{"formula": "CuRh3", "sg": "P4/mmm", "xc": "DFT-r2SCAN", "density [g/cm³]": 11.67, "mean distance to the nearest neighbour [Å]": 2.628, "lattice constant a [Å]": 2.693, "lattice constant c [Å]": 7.302, "mean distance from the Cu site to its 12 nearest neighbours [Å]": 2.643}
{"formula": "BrCdCl2K", "sg": "P4/mmm", "xc": "SCAN+rVV10", "calculated band gap [eV]": 2.03}
{"formula": "CoGa2", "sg": "P4/mmm", "xc": "DFT-r2SCAN", "resistivity at 300 K [μΩ cm]": 9.4}
{"formula": "FrInS2", "sg": "C2/c", "xc": "DFT-r2SCAN", "density [g/cm³]": 4.594, "mean distance to the nearest neighbour [Å]": 2.795, "lattice constant a [Å]": 8.045, "lattice constant b [Å]": 12.37, "lattice constant c [Å]": 6.447, "β of the conventional cell [°]": 115.0}
{"formula": "Mg3Y", "sg": "Pm-3m", "xc": "DFT-r2SCAN", "lattice constant a [Å]": 4.667, "density [g/cm³]": 2.644, "mean distance to the nearest neighbour [Å]": 3.300}
{"formula": "Au2InSb", "sg": "R-3m", "xc": "HSEsol", "lowest optical phonon at the zone centre (negative if imaginary) [cm⁻¹]": 79.67}
{"formula": "C2F2O6Rb5Tl", "sg": "Pm", "xc": "SevenNet-0 (machine-learned potential)", "formation energy [eV/atom]": -1.88}
{"formula": "L12 AuNi3", "xc": "SCAN", "density of states within about 0.2 eV of the Fermi level [states/eV per atom]": 1.455, "mean Fermi velocity [10⁵ m/s]": 2.343, "spin polarisation near the Fermi level [%]": -79.15, "largest spin moment on one atom [μB]": 0.762}
{"formula": "Co2PbSn3", "sg": "Fmm2", "case": "at 8 GPa", "xc": "PET-OMat-S (machine-learned potential)", "volume [Å³/atom]": 17.9}
{"formula": "L12 Ni3Sn", "sg": "Pm-3m", "xc": "DFT-r2SCAN", "density of states within about 0.2 eV of the Fermi level [states/eV per atom]": 0.668, "mean Fermi velocity [10⁵ m/s]": 1.505, "resistivity times mean free path, ρλ (mean over directions) [10⁻¹⁶ Ω m²]": 27.85}
{"formula": "NbP2V", "sg": "Pmc21", "xc": "DFT-PBEsol", "lowest optical phonon at the zone centre (negative if imaginary) [cm⁻¹]": 161.9}
{"formula": "Hf3PtRh2", "sg": "P4/mmm", "xc": "DFT-r2SCAN", "Drude plasma energy (mean over directions) [eV]": 6.285, "Drude plasma energy (in the basal plane) [eV]": 6.593, "Drude plasma energy (along c) [eV]": 5.620, "resistivity times mean free path, ρλ (mean over directions) [10⁻¹⁶ Ω m²]": 7.401, "resistivity times mean free path, ρλ (in the basal plane) [10⁻¹⁶ Ω m²]": 6.733, "resistivity times mean free path, ρλ (along c) [10⁻¹⁶ Ω m²]": 9.233}